First-principles data

Compound & Space group & Theory & Average distance d$_{avg}$ from Mg to the 8 nearest atoms [angstrom] \\
\hline
Sr-Ni-Mg-Zn compound Sr$_{2}$Ni$_{4}$Mg$_{3}$Zn$_{3}$ & Cmmm, orthorhombic & r2SCAN & 2.697 \\